Simulation summary

Task: estimate the r2SCAN meta-GGA result for Zn4WNb (space group F-43m).
Answer: average volume of niobium atoms by Bader partitioning 15.1 Å^3, average volume of tungsten atoms by Bader partitioning 19.3 Å^3 and average volume of zinc atoms by Bader partitioning 12.6 Å^3

Q: What does r2SCAN meta-GGA give for RhMoNb14 (space group P4/mmm)?
A: The mean atomic volume is 17.5 A^3/atom.

Q: What does r2SCAN meta-GGA give for UNp5S6 (space group C2/m)?
A: The calculated electronic band gap is 0.00 eV.

Task: estimate the r2SCAN meta-GGA result for YAu3Al2 (space group Cmmm).
Answer: yttrium 4d occupation number per atom 2.1, Y 4d-band center vs. EF (occupied states) -2.63 eV, gold 5d occupation number per atom 9.6, Au 5d-band center vs. EF (occupied states) -5.46 eV, aluminum 3p occupation number per atom 2.6 and Al 3p-band center vs. EF (occupied states) -3.89 eV

Q: What does r2SCAN+rVV10 give for BaNaSeF (space group P4/nmm)?
A: The absolute value of the nuclear quadrupole coupling constant of barium is 39.8 MHz, the maximum barium nuclear quadrupole resonance (NQR) frequency is 19.9 MHz, the electric field gradient Vzz at Se is 1.00 ×10²¹ V/m², the EFG asymmetry parameter η at the Se site is 0.00, the electric field gradient Vzz at F is -0.053 ×10²¹ V/m² and the EFG asymmetry parameter η at the F site is 0.00.

Q: What does r2SCAN meta-GGA give for EuRb2P4O12 (space group I-4)?
A: The CBM effective mass is 0.52 m₀.

Q: What does HSE06 hybrid DFT give for BeCdTe2 (space group I-42d)?
A: The calculated electronic band gap is 2.73 eV.

Q: What does HSE06 hybrid DFT give for Cs2UP2O8 (space group P-3m1)?
A: The calculated minimum direct energy gap is 3.35 eV.